Relaxed structures from a DFT study of Ta at the Σ9 (114)[1-10] symmetric tilt grain boundary in fcc Cu

They can include metastable forms and reference structures, such as a clean host or a free molecule. Learned potentials proposed many of the starting structures, and made any amorphous part.

A periodic cell (Cu215Ta), relaxed in r2SCAN with the first 32 atoms held:
216
Lattice="10.1135 0 0 5.0567 10.727 0 0 0 22.9923" pbc="T T T"
Cu 5.689 7.987 0.037
Cu 8.217 7.987 0.037
Cu 10.745 7.987 0.037
Cu 13.273 7.987 0.037
Cu 3.16 4.641 0.603
Cu 5.689 4.641 0.603
Cu 8.217 4.641 0.603
Cu 10.745 4.641 0.603
Cu 0.632 0.581 1.017
Cu 3.16 0.581 1.017
Cu 5.689 0.581 1.017
Cu 8.217 0.581 1.017
Cu 4.425 6.601 1.585
Cu 6.953 6.601 1.585
Cu 9.481 6.601 1.585
Cu 12.009 6.601 1.585
Cu 0.632 1.237 21.408
Cu 3.16 1.237 21.408
Cu 5.689 1.237 21.408
Cu 8.217 1.237 21.408
Cu 4.425 5.945 21.976
Cu 6.953 5.945 21.976
Cu 9.481 5.945 21.976
Cu 12.009 5.945 21.976
Cu 6.953 10.004 22.389
Cu 9.481 10.004 22.389
Cu 12.009 10.004 22.389
Cu 14.538 10.004 22.389
Cu 1.896 2.623 22.955
Cu 4.425 2.623 22.955
Cu 6.953 2.623 22.955
Cu 9.481 2.623 22.955
Cu 4.424 9.213 2.011
Cu 6.954 9.216 2.009
Cu 9.484 9.213 2.012
Cu 12.011 9.213 2.009
Cu 3.165 2.748 2.138
Cu 5.698 2.744 2.133
Cu 8.212 2.743 2.133
Cu 10.744 2.748 2.138
Cu 3.158 5.035 3.028
Cu 5.689 5.036 3.018
Cu 8.219 5.035 3.018
Cu 10.749 5.034 3.028
Cu 1.898 0.849 3.152
Cu 4.428 0.836 3.158
Cu 6.955 0.838 3.161
Cu 9.481 0.837 3.158
Cu 5.691 7.475 3.567
Cu 8.217 7.475 3.567
Cu 10.747 7.472 3.572
Cu 13.273 7.472 3.572
Cu 1.898 3.253 4.209
Cu 4.442 3.252 4.193
Cu 6.955 3.261 4.214
Cu 9.468 3.251 4.193
Cu 5.697 9.771 4.294
Cu 8.214 9.771 4.293
Cu 10.749 9.768 4.304
Cu 13.276 9.767 4.304
Cu 4.44 5.744 5.025
Cu 6.957 5.731 5.025
Cu 9.474 5.745 5.026
Cu 12.013 5.744 5.049
Cu 3.168 1.409 5.247
Cu 10.747 1.409 5.247
Cu 5.692 1.416 5.253
Cu 8.22 1.417 5.253
Cu 6.957 8.036 5.735
Cu 4.443 8.066 5.724
Cu 9.471 8.067 5.724
Cu 12.015 8.062 5.738
Cu 3.194 3.948 6.196
Cu 10.722 3.945 6.195
Cu 5.702 3.954 6.237
Cu 8.214 3.955 6.236
Cu 6.957 10.345 6.439
Cu 9.486 10.363 6.452
Cu 12.014 10.37 6.455
Cu 14.541 10.362 6.452
Cu 5.71 6.326 7.179
Cu 8.206 6.326 7.18
Cu 3.207 6.369 7.159
Cu 10.707 6.368 7.159
Cu 1.903 2.086 7.28
Cu 4.431 2.105 7.282
Cu 6.959 2.106 7.283
Cu 9.485 2.103 7.282
Cu 5.693 8.611 7.91
Cu 8.227 8.61 7.91
Cu 10.755 8.636 7.914
Cu 13.277 8.636 7.916
Cu 6.959 4.52 8.348
Cu 9.44 4.521 8.348
Cu 4.477 4.522 8.351
Ta 12.015 4.523 8.367
Cu 0.641 0.306 8.47
Cu 3.162 0.306 8.47
Cu 5.692 0.327 8.476
Cu 8.224 0.326 8.476
Cu 3.222 2.555 9.399
Cu 5.713 2.601 9.38
Cu 8.202 2.601 9.38
Cu 10.698 2.554 9.398
Cu 4.422 6.863 9.503
Cu 6.96 6.864 9.496
Cu 9.499 6.861 9.503
Cu 12.016 6.921 9.527
Cu 6.959 9.452 9.9
Cu 9.488 9.469 9.908
Cu 12.015 9.491 9.923
Cu 14.544 9.47 9.908
Cu 5.707 4.756 10.515
Cu 8.213 4.756 10.514
Cu 3.208 4.735 10.57
Cu 10.711 4.734 10.569
Cu 0.643 0.665 10.915
Cu 3.16 0.665 10.914
Cu 5.686 0.697 10.903
Cu 8.23 0.696 10.903
Cu 5.694 8.119 11.482
Cu 8.225 8.12 11.481
Cu 10.747 8.132 11.496
Cu 13.284 8.132 11.496
Cu 1.902 2.696 11.564
Cu 4.435 2.691 11.585
Cu 6.958 2.697 11.577
Cu 9.482 2.689 11.584
Cu 4.447 6.106 12.128
Cu 6.959 6.096 12.105
Cu 9.471 6.105 12.128
Cu 12.016 6.101 12.102
Cu 12.014 10.158 12.542
Cu 6.958 10.141 12.554
Cu 9.489 10.156 12.557
Cu 14.539 10.155 12.556
Cu 3.164 4.122 13.103
Cu 5.692 4.128 13.088
Cu 8.225 4.127 13.087
Cu 10.751 4.121 13.102
Cu 3.162 1.511 13.543
Cu 5.695 1.511 13.548
Cu 8.219 1.509 13.547
Cu 10.753 1.51 13.543
Cu 4.431 7.987 13.669
Cu 6.959 7.977 13.662
Cu 9.486 7.987 13.668
Cu 12.015 7.981 13.664
Cu 4.428 5.693 14.537
Cu 6.959 5.691 14.532
Cu 9.489 5.692 14.537
Cu 12.014 5.692 14.532
Cu 5.694 9.888 14.686
Cu 8.221 9.888 14.686
Cu 10.752 9.891 14.684
Cu 13.276 9.891 14.684
Cu 1.901 3.259 15.091
Cu 4.433 3.259 15.09
Cu 6.958 3.261 15.08
Cu 9.484 3.258 15.09
Cu 5.694 7.462 15.737
Cu 8.223 7.463 15.737
Cu 10.75 7.464 15.74
Cu 13.279 7.463 15.739
Cu 1.899 0.964 15.823
Cu 4.427 0.966 15.822
Cu 6.956 0.969 15.826
Cu 9.485 0.966 15.821
Cu 3.164 4.992 16.549
Cu 5.692 4.991 16.547
Cu 8.223 4.991 16.548
Cu 10.75 4.992 16.55
Cu 4.426 9.316 16.763
Cu 6.955 9.313 16.764
Cu 9.484 9.317 16.764
Cu 12.012 9.318 16.763
Cu 3.163 2.682 17.256
Cu 5.693 2.683 17.257
Cu 8.219 2.683 17.257
Cu 10.748 2.682 17.256
Cu 4.427 6.767 17.758
Cu 6.955 6.767 17.753
Cu 9.482 6.767 17.759
Cu 12.011 6.769 17.756
Cu 0.632 0.37 17.959
Cu 3.16 0.371 17.959
Cu 5.688 0.371 17.961
Cu 8.217 0.371 17.96
Cu 4.425 4.397 18.694
Cu 6.954 4.396 18.691
Cu 9.483 4.396 18.695
Cu 12.011 4.397 18.694
Cu 5.688 8.62 18.779
Cu 8.216 8.62 18.779
Cu 10.745 8.621 18.779
Cu 13.273 8.62 18.779
Cu 1.896 2.105 19.422
Cu 4.425 2.103 19.42
Cu 6.953 2.105 19.425
Cu 9.481 2.102 19.42
Cu 3.16 6.197 19.84
Cu 5.69 6.196 19.839
Cu 8.215 6.195 19.84
Cu 10.746 6.196 19.84
Cu 6.95 10.397 19.971
Cu 9.478 10.395 19.971
Cu 12.008 10.396 19.97
Cu 14.537 10.395 19.97
Cu 4.423 8.107 20.852
Cu 6.952 8.109 20.851
Cu 9.48 8.108 20.852
Cu 12.008 8.109 20.852
Cu 3.162 3.847 20.983
Cu 5.69 3.848 20.982
Cu 8.219 3.848 20.983
Cu 10.747 3.847 20.984

A periodic cell (Cu215Ta), relaxed in r2SCAN with the first 32 atoms held:
216
Lattice="10.1135 0 0 5.0567 10.727 0 0 0 22.9923" pbc="T T T"
Cu 5.689 7.987 0.037
Cu 8.217 7.987 0.037
Cu 10.745 7.987 0.037
Cu 13.273 7.987 0.037
Cu 3.16 4.641 0.603
Cu 5.689 4.641 0.603
Cu 8.217 4.641 0.603
Cu 10.745 4.641 0.603
Cu 0.632 0.581 1.017
Cu 3.16 0.581 1.017
Cu 5.689 0.581 1.017
Cu 8.217 0.581 1.017
Cu 4.425 6.601 1.585
Cu 6.953 6.601 1.585
Cu 9.481 6.601 1.585
Cu 12.009 6.601 1.585
Cu 0.632 1.237 21.408
Cu 3.16 1.237 21.408
Cu 5.689 1.237 21.408
Cu 8.217 1.237 21.408
Cu 4.425 5.945 21.976
Cu 6.953 5.945 21.976
Cu 9.481 5.945 21.976
Cu 12.009 5.945 21.976
Cu 6.953 10.004 22.389
Cu 9.481 10.004 22.389
Cu 12.009 10.004 22.389
Cu 14.538 10.004 22.389
Cu 1.896 2.623 22.955
Cu 4.425 2.623 22.955
Cu 6.953 2.623 22.955
Cu 9.481 2.623 22.955
Cu 4.424 9.212 2.008
Cu 6.953 9.211 2.007
Cu 9.484 9.214 2.006
Cu 12.009 9.214 2.007
Cu 3.161 2.749 2.142
Cu 5.691 2.747 2.14
Cu 8.221 2.748 2.143
Cu 10.748 2.749 2.146
Cu 3.159 5.036 3.023
Cu 5.691 5.034 3.018
Cu 8.222 5.036 3.024
Cu 10.747 5.04 3.029
Cu 1.899 0.838 3.153
Cu 4.427 0.841 3.154
Cu 6.953 0.841 3.154
Cu 9.481 0.838 3.153
Cu 5.689 7.464 3.568
Cu 8.218 7.473 3.569
Cu 10.745 7.479 3.568
Cu 13.274 7.473 3.568
Cu 1.896 3.266 4.224
Cu 4.427 3.266 4.212
Cu 6.955 3.266 4.213
Cu 9.486 3.265 4.224
Cu 5.692 9.759 4.286
Cu 8.228 9.765 4.289
Cu 10.747 9.774 4.304
Cu 13.268 9.766 4.29
Cu 4.43 5.737 5.03
Cu 6.956 5.738 5.03
Cu 9.484 5.75 5.038
Cu 12.015 5.75 5.038
Cu 3.171 1.416 5.237
Cu 5.693 1.42 5.241
Cu 8.214 1.417 5.237
Cu 10.749 1.402 5.235
Cu 4.43 8.051 5.728
Cu 6.955 8.05 5.728
Cu 9.488 8.066 5.735
Cu 12.011 8.066 5.735
Cu 3.17 3.965 6.234
Cu 5.694 3.957 6.23
Cu 8.218 3.966 6.234
Cu 10.751 3.974 6.244
Cu 6.976 10.355 6.415
Cu 14.525 10.356 6.416
Cu 9.489 10.378 6.457
Cu 12.012 10.377 6.457
Cu 1.912 2.112 7.243
Cu 9.48 2.113 7.243
Cu 5.695 6.333 7.171
Cu 3.182 6.353 7.166
Cu 8.208 6.355 7.166
Cu 10.752 6.365 7.174
Cu 4.432 2.107 7.271
Cu 6.96 2.108 7.271
Cu 5.697 8.628 7.891
Cu 8.239 8.64 7.897
Cu 13.267 8.639 7.895
Cu 10.753 8.657 7.914
Cu 4.435 4.527 8.313
Cu 6.958 4.527 8.314
Cu 9.471 4.583 8.303
Cu 12.034 4.581 8.303
Cu 0.64 0.328 8.384
Cu 3.158 0.342 8.484
Cu 5.696 0.347 8.489
Cu 8.236 0.343 8.484
Cu 3.154 2.633 9.347
Cu 5.696 2.628 9.348
Cu 8.239 2.633 9.349
Cu 10.753 2.708 9.26
Cu 4.438 6.887 9.453
Cu 6.958 6.887 9.454
Cu 9.482 6.925 9.459
Cu 12.025 6.924 9.458
Cu 6.986 9.454 9.889
Cu 9.497 9.502 9.93
Cu 12.01 9.5 9.928
Cu 14.519 9.453 9.887
Cu 3.179 4.844 10.44
Cu 5.698 4.815 10.45
Cu 8.216 4.843 10.441
Cu 10.753 4.87 10.423
Ta 0.637 0.762 10.875
Cu 3.217 0.753 10.941
Cu 5.694 0.754 10.919
Cu 8.172 0.751 10.941
Cu 4.437 2.803 11.518
Cu 6.955 2.801 11.52
Cu 1.916 2.887 11.496
Cu 9.478 2.885 11.498
Cu 5.696 8.095 11.464
Cu 8.23 8.074 11.461
Cu 10.754 8.065 11.458
Cu 13.277 8.072 11.459
Cu 4.441 6.062 12.114
Cu 6.955 6.063 12.114
Cu 9.485 6.057 12.121
Cu 12.024 6.057 12.121
Cu 7.001 10.1 12.545
Cu 9.506 10.119 12.525
Cu 11.993 10.119 12.525
Cu 14.499 10.099 12.544
Cu 3.18 4.13 13.127
Cu 5.696 4.116 13.113
Cu 8.212 4.13 13.127
Cu 10.753 4.123 13.13
Cu 3.159 1.519 13.5
Cu 5.695 1.514 13.504
Cu 8.231 1.52 13.501
Cu 10.752 1.52 13.515
Cu 9.488 7.966 13.649
Cu 12.02 7.966 13.649
Cu 4.429 7.948 13.659
Cu 6.964 7.948 13.659
Cu 4.439 5.685 14.554
Cu 6.953 5.686 14.554
Cu 9.489 5.689 14.551
Cu 12.017 5.689 14.551
Cu 5.694 9.878 14.659
Cu 8.236 9.879 14.68
Cu 10.752 9.883 14.672
Cu 13.267 9.879 14.68
Cu 4.433 3.247 15.093
Cu 6.959 3.248 15.093
Cu 1.905 3.253 15.104
Cu 9.486 3.253 15.104
Cu 5.696 7.47 15.74
Cu 8.225 7.465 15.736
Cu 10.752 7.466 15.732
Cu 13.28 7.463 15.736
Cu 1.901 0.958 15.814
Cu 4.429 0.961 15.808
Cu 6.958 0.961 15.809
Cu 9.486 0.957 15.814
Cu 3.169 4.989 16.559
Cu 5.695 4.986 16.562
Cu 8.22 4.99 16.56
Cu 10.751 4.987 16.56
Cu 4.427 9.319 16.753
Cu 6.958 9.32 16.753
Cu 9.489 9.316 16.765
Cu 12.009 9.315 16.764
Cu 3.166 2.676 17.257
Cu 5.693 2.678 17.259
Cu 8.219 2.678 17.257
Cu 10.749 2.675 17.256
Cu 4.429 6.768 17.757
Cu 6.955 6.769 17.756
Cu 9.485 6.768 17.753
Cu 12.013 6.768 17.753
Cu 0.634 0.365 17.957
Cu 3.164 0.369 17.958
Cu 5.691 0.369 17.954
Cu 8.217 0.369 17.958
Cu 4.427 4.394 18.699
Cu 6.957 4.394 18.699
Cu 9.484 4.394 18.697
Cu 12.013 4.394 18.697
Cu 5.689 8.624 18.775
Cu 8.217 8.621 18.774
Cu 10.747 8.618 18.782
Cu 13.276 8.621 18.774
Cu 1.896 2.1 19.419
Cu 4.425 2.101 19.423
Cu 6.952 2.101 19.424
Cu 9.482 2.1 19.419
Cu 3.161 6.196 19.839
Cu 5.689 6.194 19.84
Cu 8.219 6.196 19.839
Cu 10.746 6.197 19.838
Cu 6.955 10.396 19.969
Cu 9.483 10.394 19.969
Cu 12.009 10.394 19.969
Cu 14.537 10.396 19.97
Cu 4.425 8.108 20.85
Cu 6.952 8.108 20.849
Cu 9.478 8.108 20.852
Cu 12.012 8.108 20.852
Cu 3.16 3.845 20.984
Cu 5.689 3.847 20.984
Cu 8.218 3.845 20.985
Cu 10.746 3.847 20.983

A periodic cell (Cu215Ta), relaxed in r2SCAN with the first 32 atoms held:
216
Lattice="10.1135 0 0 5.0567 10.727 0 0 0 22.9923" pbc="T T T"
Cu 5.689 7.987 0.037
Cu 8.217 7.987 0.037
Cu 10.745 7.987 0.037
Cu 13.273 7.987 0.037
Cu 3.16 4.641 0.603
Cu 5.689 4.641 0.603
Cu 8.217 4.641 0.603
Cu 10.745 4.641 0.603
Cu 0.632 0.581 1.017
Cu 3.16 0.581 1.017
Cu 5.689 0.581 1.017
Cu 8.217 0.581 1.017
Cu 4.425 6.601 1.585
Cu 6.953 6.601 1.585
Cu 9.481 6.601 1.585
Cu 12.009 6.601 1.585
Cu 0.632 1.237 21.408
Cu 3.16 1.237 21.408
Cu 5.689 1.237 21.408
Cu 8.217 1.237 21.408
Cu 4.425 5.945 21.976
Cu 6.953 5.945 21.976
Cu 9.481 5.945 21.976
Cu 12.009 5.945 21.976
Cu 6.953 10.004 22.389
Cu 9.481 10.004 22.389
Cu 12.009 10.004 22.389
Cu 14.538 10.004 22.389
Cu 1.896 2.623 22.955
Cu 4.425 2.623 22.955
Cu 6.953 2.623 22.955
Cu 9.481 2.623 22.955
Cu 4.424 9.217 2.01
Cu 6.953 9.216 2.005
Cu 9.482 9.217 2.01
Cu 12.01 9.217 2.012
Cu 3.165 2.749 2.141
Cu 5.692 2.749 2.143
Cu 8.218 2.749 2.143
Cu 10.745 2.748 2.141
Cu 3.163 5.039 3.021
Cu 5.692 5.039 3.024
Cu 8.218 5.038 3.024
Cu 10.746 5.038 3.02
Cu 1.897 0.843 3.152
Cu 4.429 0.842 3.156
Cu 6.954 0.842 3.159
Cu 9.479 0.842 3.156
Cu 5.693 7.477 3.562
Cu 8.212 7.477 3.562
Cu 10.743 7.484 3.562
Cu 13.277 7.484 3.562
Cu 1.899 3.269 4.211
Cu 4.43 3.269 4.217
Cu 6.955 3.266 4.219
Cu 9.481 3.269 4.217
Cu 5.694 9.773 4.293
Cu 8.218 9.773 4.294
Cu 10.75 9.775 4.311
Cu 13.274 9.775 4.311
Cu 4.431 5.748 5.029
Cu 9.483 5.748 5.03
Cu 6.957 5.752 5.035
Cu 12.013 5.763 5.015
Cu 3.163 1.422 5.234
Cu 5.694 1.417 5.248
Cu 8.22 1.417 5.249
Cu 10.751 1.421 5.234
Cu 4.443 8.06 5.715
Cu 6.957 8.068 5.737
Cu 9.472 8.06 5.715
Cu 12.014 8.066 5.727
Cu 3.157 3.983 6.219
Cu 5.696 3.974 6.236
Cu 8.221 3.974 6.235
Cu 10.758 3.982 6.22
Cu 6.959 10.379 6.444
Cu 9.472 10.377 6.442
Cu 14.559 10.376 6.442
Cu 12.015 10.376 6.481
Cu 4.412 2.141 7.25
Cu 9.506 2.14 7.249
Cu 3.167 6.342 7.155
Cu 10.753 6.342 7.157
Cu 5.691 6.36 7.174
Cu 8.226 6.361 7.174
Cu 1.902 2.117 7.259
Cu 6.959 2.121 7.27
Cu 10.72 8.634 7.868
Cu 13.316 8.635 7.869
Cu 5.711 8.653 7.914
Cu 8.213 8.654 7.912
Cu 12.017 4.527 8.306
Cu 4.428 4.555 8.312
Cu 6.96 4.559 8.309
Cu 9.492 4.554 8.312
Cu 0.657 0.352 8.483
Cu 3.149 0.352 8.483
Cu 5.641 0.379 8.466
Cu 8.279 0.379 8.467
Cu 3.167 2.643 9.343
Cu 10.75 2.643 9.343
Cu 5.691 2.657 9.338
Cu 8.226 2.657 9.339
Cu 12.019 6.857 9.421
Cu 4.426 6.916 9.462
Cu 6.962 6.909 9.454
Cu 9.498 6.916 9.46
Cu 6.961 9.501 9.948
Cu 9.445 9.503 9.941
Cu 14.59 9.503 9.941
Ta 12.016 9.489 9.953
Cu 3.17 4.832 10.447
Cu 5.699 4.84 10.437
Cu 8.224 4.84 10.437
Cu 10.754 4.831 10.447
Cu 0.644 0.772 10.924
Cu 3.161 0.772 10.924
Cu 5.673 0.809 10.944
Cu 8.246 0.808 10.944
Cu 1.902 2.807 11.517
Cu 4.42 2.839 11.515
Cu 6.959 2.829 11.508
Cu 9.499 2.839 11.515
Cu 5.702 8.037 11.46
Cu 8.219 8.037 11.46
Cu 10.728 7.985 11.506
Cu 13.307 7.986 11.505
Cu 6.961 6.033 12.134
Cu 12.018 6.013 12.149
Cu 4.455 6.006 12.151
Cu 9.468 6.007 12.151
Cu 6.957 10.11 12.492
Cu 9.493 10.093 12.486
Cu 14.535 10.092 12.485
Cu 12.015 10.153 12.54
Cu 3.162 4.098 13.143
Cu 5.701 4.087 13.142
Cu 8.218 4.088 13.141
Cu 10.757 4.098 13.143
Cu 3.168 1.501 13.492
Cu 5.69 1.513 13.513
Cu 8.225 1.513 13.512
Cu 10.747 1.5 13.492
Cu 4.448 7.948 13.664
Cu 9.474 7.949 13.664
Cu 6.961 7.961 13.65
Cu 12.018 7.966 13.657
Cu 4.431 5.674 14.565
Cu 6.96 5.678 14.558
Cu 9.489 5.674 14.564
Cu 12.017 5.684 14.568
Cu 5.695 9.887 14.639
Cu 8.222 9.887 14.639
Cu 10.742 9.878 14.659
Cu 13.288 9.878 14.66
Cu 1.903 3.241 15.111
Cu 4.429 3.242 15.112
Cu 6.96 3.244 15.118
Cu 9.49 3.242 15.111
Cu 5.7 7.458 15.741
Cu 8.218 7.457 15.741
Cu 10.749 7.46 15.736
Cu 13.283 7.46 15.736
Cu 4.426 0.949 15.807
Cu 6.956 0.947 15.799
Cu 9.488 0.949 15.807
Cu 1.9 0.951 15.804
Cu 3.165 4.98 16.572
Cu 5.694 4.979 16.569
Cu 8.223 4.979 16.57
Cu 10.752 4.979 16.572
Cu 4.433 9.314 16.747
Cu 6.956 9.319 16.739
Cu 9.479 9.314 16.747
Cu 12.012 9.312 16.743
Cu 3.164 2.667 17.263
Cu 5.692 2.666 17.264
Cu 8.221 2.665 17.264
Cu 10.748 2.667 17.264
Cu 4.428 6.764 17.754
Cu 6.956 6.763 17.762
Cu 9.485 6.764 17.755
Cu 12.013 6.766 17.756
Cu 0.633 0.36 17.955
Cu 3.161 0.361 17.955
Cu 5.69 0.358 17.952
Cu 8.217 0.358 17.951
Cu 4.427 4.388 18.706
Cu 6.956 4.388 18.705
Cu 9.484 4.388 18.705
Cu 12.012 4.389 18.705
Cu 5.691 8.62 18.769
Cu 8.216 8.62 18.769
Cu 10.745 8.622 18.768
Cu 13.275 8.621 18.768
Cu 1.896 2.096 19.422
Cu 4.425 2.095 19.424
Cu 6.953 2.094 19.423
Cu 9.481 2.094 19.423
Cu 3.161 6.195 19.838
Cu 5.688 6.195 19.84
Cu 8.219 6.194 19.84
Cu 10.746 6.195 19.839
Cu 6.952 10.393 19.969
Cu 9.481 10.393 19.97
Cu 12.009 10.393 19.969
Cu 14.536 10.393 19.969
Cu 4.424 8.109 20.846
Cu 6.953 8.107 20.849
Cu 9.481 8.108 20.847
Cu 12.009 8.108 20.848
Cu 3.161 3.845 20.986
Cu 5.69 3.845 20.986
Cu 8.217 3.845 20.986
Cu 10.746 3.845 20.986

A slab (Cu215Ta), relaxed in r2SCAN with the first 32 atoms held:
216
Lattice="10.1135 0 0 5.0567 10.727 0 0 0 35.8" pbc="T T F"
Cu 0.633 1.252 16.306
Cu 3.161 1.252 16.306
Cu 5.69 1.252 16.306
Cu 8.218 1.252 16.306
Cu 4.426 5.955 16.878
Cu 6.954 5.955 16.878
Cu 9.482 5.955 16.878
Cu 12.01 5.955 16.878
Cu 6.954 10.02 17.302
Cu 9.482 10.02 17.302
Cu 12.01 10.02 17.302
Cu 14.539 10.02 17.302
Cu 1.897 2.639 17.849
Cu 4.426 2.639 17.849
Cu 6.954 2.639 17.849
Cu 9.482 2.639 17.849
Cu 5.69 8.003 17.95
Cu 8.218 8.003 17.95
Cu 10.746 8.003 17.95
Cu 13.274 8.003 17.95
Cu 3.161 4.656 18.496
Cu 5.69 4.656 18.496
Cu 8.218 4.656 18.496
Cu 10.746 4.656 18.496
Cu 0.633 0.592 18.92
Cu 3.161 0.592 18.92
Cu 5.69 0.592 18.92
Cu 8.218 0.592 18.92
Cu 4.426 6.616 19.492
Cu 6.954 6.616 19.492
Cu 9.482 6.616 19.492
Cu 12.01 6.616 19.492
Cu 5.681 8.277 6.501
Cu 8.209 8.278 6.5
Cu 10.737 8.278 6.5
Cu 13.266 8.278 6.501
Cu 6.945 6.105 6.95
Cu 9.474 6.105 6.95
Cu 4.417 6.105 6.95
Cu 12.002 6.104 6.95
Cu 6.945 10.294 7.476
Cu 9.473 10.294 7.476
Cu 12.002 10.293 7.476
Cu 14.53 10.294 7.476
Cu 3.152 4.061 7.904
Cu 5.68 4.061 7.904
Cu 8.209 4.061 7.904
Cu 10.737 4.06 7.904
Cu 4.416 8.009 8.541
Cu 6.945 8.009 8.541
Cu 9.473 8.009 8.541
Cu 12.001 8.009 8.541
Cu 3.151 1.515 8.579
Cu 5.68 1.515 8.581
Cu 8.209 1.515 8.58
Cu 10.737 1.514 8.581
Cu 4.415 5.664 9.337
Cu 6.944 5.664 9.337
Cu 9.472 5.664 9.337
Cu 12.001 5.663 9.337
Cu 5.682 9.897 9.589
Cu 8.21 9.897 9.589
Cu 10.739 9.897 9.59
Cu 13.267 9.896 9.59
Cu 1.888 3.264 9.946
Cu 4.416 3.264 9.945
Cu 6.945 3.264 9.945
Cu 9.473 3.264 9.946
Cu 5.681 7.437 10.584
Cu 8.21 7.437 10.585
Cu 10.738 7.437 10.586
Cu 13.266 7.437 10.585
Cu 1.892 0.964 10.775
Cu 4.42 0.964 10.774
Cu 6.949 0.964 10.774
Cu 9.478 0.964 10.775
Cu 3.154 5.005 11.399
Cu 5.683 5.005 11.398
Cu 8.211 5.005 11.399
Cu 10.739 5.005 11.398
Cu 4.422 9.293 11.661
Cu 6.95 9.294 11.66
Cu 9.478 9.293 11.661
Cu 12.007 9.293 11.662
Cu 3.159 2.7 12.144
Cu 5.687 2.7 12.143
Cu 8.216 2.7 12.144
Cu 10.744 2.7 12.143
Cu 4.422 6.779 12.63
Cu 6.951 6.779 12.63
Cu 9.479 6.779 12.632
Cu 12.007 6.779 12.632
Cu 0.633 0.368 12.876
Cu 3.161 0.368 12.876
Cu 5.69 0.368 12.874
Cu 8.218 0.368 12.876
Cu 4.425 4.416 13.566
Cu 6.953 4.416 13.567
Cu 9.481 4.416 13.567
Cu 12.01 4.416 13.567
Cu 5.69 8.622 13.688
Cu 8.218 8.623 13.687
Cu 10.746 8.623 13.69
Cu 13.275 8.622 13.688
Cu 1.899 2.12 14.314
Cu 4.427 2.119 14.314
Cu 6.955 2.119 14.313
Cu 9.484 2.119 14.314
Cu 3.162 6.21 14.731
Cu 5.69 6.211 14.73
Cu 8.217 6.21 14.731
Cu 10.746 6.21 14.732
Cu 6.957 10.402 14.882
Cu 9.485 10.402 14.882
Cu 12.013 10.402 14.882
Cu 14.541 10.402 14.882
Cu 4.424 8.118 15.766
Cu 6.953 8.119 15.766
Cu 9.48 8.118 15.766
Cu 12.009 8.118 15.766
Cu 3.159 3.863 15.871
Cu 5.687 3.864 15.871
Cu 8.216 3.862 15.869
Cu 10.744 3.863 15.872
Cu 4.425 9.231 19.927
Cu 6.954 9.232 19.927
Cu 9.483 9.226 19.922
Cu 12.009 9.226 19.922
Cu 3.159 2.756 20.031
Cu 5.691 2.755 20.033
Cu 8.222 2.755 20.032
Cu 10.747 2.755 20.035
Cu 3.16 5.039 20.914
Cu 5.691 5.038 20.915
Cu 8.222 5.039 20.915
Cu 10.748 5.036 20.915
Cu 4.423 0.849 21.068
Cu 6.958 0.85 21.068
Cu 1.895 0.851 21.073
Cu 9.486 0.851 21.073
Cu 5.691 7.496 21.479
Cu 8.217 7.484 21.484
Cu 10.746 7.477 21.485
Cu 13.276 7.485 21.484
Cu 1.896 3.259 22.114
Cu 4.422 3.257 22.107
Cu 6.958 3.257 22.108
Cu 9.484 3.259 22.115
Cu 5.69 9.787 22.244
Cu 8.217 9.78 22.226
Cu 10.746 9.774 22.215
Cu 13.276 9.781 22.226
Cu 4.427 5.741 22.911
Cu 6.951 5.74 22.911
Cu 9.483 5.732 22.924
Cu 12.008 5.732 22.923
Cu 3.157 1.415 23.175
Cu 5.688 1.413 23.16
Cu 8.221 1.415 23.176
Cu 10.745 1.422 23.188
Cu 4.424 8.066 23.657
Cu 6.95 8.065 23.656
Cu 9.475 8.062 23.653
Cu 12.012 8.063 23.653
Cu 3.164 3.943 24.131
Cu 5.687 3.922 24.123
Cu 8.21 3.941 24.132
Cu 10.743 3.942 24.148
Cu 6.946 10.369 24.429
Cu 9.488 10.362 24.381
Cu 12 10.362 24.383
Cu 14.54 10.37 24.431
Cu 3.163 6.328 25.02
Cu 5.685 6.299 25.004
Cu 8.207 6.328 25.021
Cu 10.742 6.342 25.026
Cu 1.898 2.096 25.232
Cu 4.427 2.08 25.21
Cu 6.943 2.079 25.211
Cu 9.472 2.095 25.234
Cu 10.738 8.631 25.847
Cu 5.681 8.588 25.867
Cu 8.2 8.616 25.87
Cu 13.276 8.616 25.87
Cu 4.422 4.516 26.21
Cu 6.945 4.516 26.209
Cu 9.469 4.568 26.218
Cu 12.012 4.568 26.217
Cu 3.215 0.274 26.446
Cu 8.159 0.273 26.45
Cu 5.686 0.296 26.454
Ta 0.634 0.305 26.715
Cu 4.423 6.833 27.217
Cu 6.939 6.831 27.218
Cu 9.465 6.891 27.232
Cu 12.009 6.891 27.231
Cu 3.143 2.635 27.264
Cu 5.682 2.627 27.265
Cu 8.22 2.635 27.265
Cu 10.738 2.765 27.31
Cu 9.496 9.407 27.906
Cu 11.978 9.408 27.905
Cu 4.383 9.288 28.024
Cu 6.978 9.28 28.027
Cu 3.156 4.919 28.338
Cu 5.681 4.898 28.331
Cu 8.207 4.918 28.338
Cu 10.738 4.989 28.371
Cu 3.085 0.716 28.817
Cu 5.676 0.73 28.844
Cu 8.262 0.717 28.823
Cu 0.618 0.712 29.174
Cu 1.896 2.938 29.329
Cu 4.411 2.878 29.304
Cu 6.949 2.879 29.304
Cu 9.464 2.938 29.33
